Calculated properties

the reaction CH3OH* → CH3O* + H* on Mo(321) precovered with 1.8 acac per nm², 1.67 nm² cell, acac: acetylacetonate | r2SCAN+rVV10//rev-vdW-DF2 (remark: the same calculation in rev-vdW-DF2 missed its lab check on clean surfaces' barriers; the layer has a lower arrangement that the search missed; any barrier to entering the layer is left out) | energy of the transition state relative to the gas-phase reactant: -0.93 eV
scission of SiH3N(CH3)2* into N(CH3)2* and SiH3* on Si-terminated WSi2 (112) in its tetragonal form, precovered with 6.4 Br atoms per nm², surface cell area 1.24 nm² | RPBE//rev-vdW-DF2 (remark: the layer has a lower arrangement that the search missed; the surface itself rearranges) | energy of the transition state relative to the gas-phase reactant: 3.56 eV
RhCl(PF3)2* dissociation into RhCl(PF3)* and PF3* on Rh(211) with 7.9 preadsorbed CH3 per nm², surface cell area 1.78 nm² | RPBE//rev-vdW-DF2 (remark: the layer rearranges into a higher form than its reference, and a lower one may exist; the search may have missed a lower arrangement of the layer; only an estimate, as no saddle converged) | energy of the transition state relative to the gas-phase reactant: 2.74 eV
(CH3)2NNH2(ads) → CH3N(CH2)NH2(ads) + H(ads) on Ir(111) at a PF3 precoverage of 2.9 nm⁻², surface cell area 1.03 nm² | rev-vdW-DF2 (remark: this method missed its lab check on clean surfaces' barriers; any barrier to entering the layer is left out) | energy of the transition state relative to the gas-phase reactant: -1.06 eV
SiH(CH3)3* → Si(CH3)3* + H* on Ru(0001) with 3.1 nm⁻² of preadsorbed N,N'-dimethylacetamidinate, 1.59 nm² cell, Me-amd: N,N'-dimethylacetamidinate | RPBE//rev-vdW-DF2 (remark: the barrier may be too high, as the path starts above the reactants' lowest state) | energy of the transition state relative to the gas-phase reactant: 3.14 eV
reaction Ni(CH2CHCH2)(Cp)* → Ni(CH2CHCH)(Cp)* + H* on Ni-terminated δ-Ni2Si(100) (axes b < a < c) precovered with 22.9 Ni per nm², surface cell area 1.05 nm² | rev-vdW-DF2 (remark: this method missed its lab check on clean surfaces' barriers; the barrier may be too high, as the path starts above the reactants' lowest state; the program warned about an electronic state) | energy of the transition state relative to the gas-phase reactant: -3.56 eV
the reaction SiH2I2* → SiHI2* + H* on Si-terminated NiSi2(111) precovered with 5.2 CH2CHCH2 per nm², 1.15 nm² cell | optB88-vdW//rev-vdW-DF2 (remark: the same calculation in rev-vdW-DF2 missed its lab check on clean surfaces' barriers; the layer has a lower arrangement that the search missed; the surface itself rearranges; the search may have missed a lower arrangement of the layer; the barrier may be too low, as DFT didn't follow the whole path) | energy of the transition state relative to the gas-phase reactant: 0.62 eV
the reaction Co(CO)4* → Co(CO)3* + CO* on Si-terminated CoSi2(111) precovered with 5.4 CH3 per nm², 1.12 nm² cell | optB88-vdW//rev-vdW-DF2 (remark: the same calculation in rev-vdW-DF2 missed its lab check on clean surfaces' barriers; the surface itself rearranges; any barrier to entering the layer is left out; only an estimate, as no saddle converged) | energy of the transition state relative to the gas-phase reactant: -1.66 eV
the reaction Ru(chd)(CO)3* → Ru(cyclo[CH2CHCHCHCHCH])(CO)3* + H* on Al-terminated RuAl(100) precovered with 1.2 chd per nm², 1.61 nm² cell, chd: 1,3-cyclohexadiene | RPBE//rev-vdW-DF2 (remark: any barrier to entering the layer is left out) | energy of the transition state relative to the gas-phase reactant: 1.82 eV
loss of one H atom from adsorbed CH3CH2CH2CH3 to the surface, forming CH3CH2CH2CH2* and H*, on Al-terminated Ni2Al3(10-11) | RPBE//rev-vdW-DF2 | energy of the transition state relative to the gas-phase reactant: 1.33 eV
the reaction Cu(dmap)2* → Cu(CH3N(CH3)CH2C(CH3)O)(dmap)* + H* on Al-terminated θ-CuAl2(001), dmap: 1-dimethylamino-2-propoxide | RPBE//rev-vdW-DF2 (remark: the barrier may be too low, as DFT didn't follow the whole path; the barrier may be far too high, as the path may not begin at the reactant's lowest pose) | energy of the transition state relative to the gas-phase reactant: -1.30 eV
MoOCl4* → MoCl4* + O* on Mo-precovered, Si-terminated tetragonal MoSi2(112) (19.4 Mo/nm²), surface cell area 1.24 nm² | optB88-vdW//rev-vdW-DF2 (remark: the same calculation in rev-vdW-DF2 missed its lab check on clean surfaces' barriers; the barrier may be far too high, as the path may not begin at the reactant's lowest pose) | energy of the transition state relative to the gas-phase reactant: -7.08 eV
the reaction NbCl5* → NbCl4* + Cl* on Si-terminated NbSi2(10-12) precovered with 16.9 Nb per nm², 1.53 nm² cell | r2SCAN+rVV10//rev-vdW-DF2 (remark: the same calculation in rev-vdW-DF2 missed its lab check on clean surfaces' barriers; the surface itself rearranges; counts from the reactant's rearranged layer; the top may be too high, as its layer is in a higher form than the reactant's; the layer is metastable; only an estimate, as no saddle converged; the top lies below the separated reactants or products) | energy of the transition state relative to the gas-phase reactant: -7.32 eV
reaction Al(CH3)2Cl* → Al(CH3)Cl* + CH3* on Al-terminated γ-TiAl(110) precovered with 6.6 I per nm², surface cell area 1.37 nm² | r2SCAN+rVV10//rev-vdW-DF2 (remark: the same calculation in rev-vdW-DF2 missed its lab check on clean surfaces' barriers; the saddle has no imaginary mode on a rigid slab; the surface itself rearranges; the layer rearranges into a higher form than its reference, and a lower one may exist; may include a further rebuilding of the surface; the slab's lower magnetic state isn't used) | energy of the transition state relative to the gas-phase reactant: 0.83 eV
the reaction SiH3Cl* → SiH2Cl* + H* on Co/Si-terminated CoSi(100) precovered with 8.5 Cl per nm², 1.17 nm² cell | r2SCAN+rVV10//rev-vdW-DF2 (remark: the same calculation in rev-vdW-DF2 missed its lab check on clean surfaces' barriers; the surface itself rearranges; the slab's lower magnetic state isn't used) | energy of the transition state relative to the gas-phase reactant: 0.43 eV
reaction Ni(dmap)2* → Ni(dmap)* + dmap* on Al/Ni-terminated NiAl(110) precovered with 11.0 H per nm², 1.64 nm² cell, dmap: 1-dimethylamino-2-propoxide | r2SCAN+rVV10//rev-vdW-DF2 (remark: the same calculation in rev-vdW-DF2 missed its lab check on clean surfaces' barriers; the barrier may be far too high, as the path may not begin at the reactant's lowest pose; the saddle has no imaginary mode on a rigid slab; the surface itself rearranges; a lower path may have been missed; any barrier to entering the layer is left out; DFT didn't follow the whole path) | energy of the transition state relative to the gas-phase reactant: -1.10 eV
dissociation of adsorbed Si3H8 into adsorbed SiH3SiHSiH3 and H on the O-covered, Si-terminated Mo3Si(110) surface (17.0 O nm⁻²), surface cell area 1.35 nm² | rev-vdW-DF2 (remark: this method missed its lab check on clean surfaces' barriers; the layer has a lower arrangement that the search missed; the saddle has no imaginary mode on a rigid slab; the surface itself rearranges; counts from the reactant's rearranged layer; the top may be too high, as its layer is in a higher form than the reactant's; the search may have missed a lower arrangement of the layer; may include a further rebuilding of the surface) | energy of the transition state relative to the gas-phase reactant: 0.86 eV
the reaction Ta(CH3)3Cl2* → Ta(CH2)(CH3)2Cl2* + H* on Al-terminated Al3Ta(110) precovered with 17.2 Al per nm², 1.4 nm² cell | RPBE//rev-vdW-DF2 (remark: the barrier may be too high, as the path starts above the reactants' lowest state; a lower path, on which other bonds change too, may exist) | energy of the transition state relative to the gas-phase reactant: 2.26 eV
reaction H2* → 2 H* on Si-terminated MnP-type RhSi(011) (axes b < a < c) precovered with 15.2 H per nm², surface cell area 1.58 nm² | rev-vdW-DF2 (remark: this method missed its lab check on clean surfaces' barriers; any barrier to entering the layer is left out) | energy of the transition state relative to the gas-phase reactant: 0.26 eV
Al(CH3)F2(a) → AlF2(a) + CH3(a) on the platinum (111) surface | optB88-vdW//rev-vdW-DF2 (remark: the same calculation in rev-vdW-DF2 missed its lab check) | energy of the transition state relative to the gas-phase reactant: -1.72 eV
Co(CO)4* → Co(CO)3* + CO* over CoAl(110) terminated by Al and Co, CH3CH(CH2)CH3 precoverage 2.2 nm⁻², surface cell area 0.91 nm² | optB88-vdW//rev-vdW-DF2 (remark: the same calculation in rev-vdW-DF2 missed its lab check on clean surfaces' barriers) | energy of the transition state relative to the gas-phase reactant: -4.09 eV
the reaction Si3H8* → SiH3SiH2SiH2* + H* on Ru/Si-terminated CsCl-type RuSi(110) precovered with 14.4 Si per nm², 0.97 nm² cell | RPBE//rev-vdW-DF2 | energy of the transition state relative to the gas-phase reactant: 1.09 eV
dissociation of adsorbed Si2Cl6 into adsorbed SiCl2SiCl3 and Cl on the Br-covered, Si-terminated TaSi2(10-12) surface (6.5 Br nm⁻²), surface cell area 1.53 nm² | RPBE//rev-vdW-DF2 (remark: the barrier may be too high, as the path starts above the reactants' lowest state; the layer rearranges into a higher form than its reference, and a lower one may exist; DFT didn't follow the whole path) | energy of the transition state relative to the gas-phase reactant: 3.74 eV | energy of the transition state less that on the clean surface, both relative to the gas: 2.59 eV